Calculated properties

1. KN3 [R-3m]: DFT (PBEsol) θD from elastic constants 200.3 K
2. Y2O2Te [P-3m1, No. 164]: DFT (PBEsol) θD from elastic constants 398.2 K